- tetradymite-type Bi$_{2}$Se$_{2}$Te, Ge atom occupying a Bi lattice site (GeBi), 1/14 substitution: r²SCAN (remark: doubtful) net spin moment of the cell 0.251 μB, largest spin moment on one atom 0.036 μB
- InAl3As4 in R3m, Sn substituting for As (site 4 of 4), 25% Sn: LDA (remark: doubtful) net spin moment of the cell 0.298 μB, largest spin moment on one atom 0.196 μB
- Ga$_{2}$CaP$_{2}$ in P6$_{3}$/mmc, neutral P vacancy defect (VP), cell size N$_{atoms}$ = 30: MS2 (remark: doubtful: the moment doesn't fit the electron count, so bands are partly filled on this k-mesh) net spin moment of the cell 0.816 μB, largest spin moment on one atom 0.053 μB
- Hf3TiO8 in C222, neutral Hf vacancy (site 2 of 2), 36-atom cell: GGA-PBE net spin moment of the cell 4 μB, largest spin moment on one atom 0.628 μB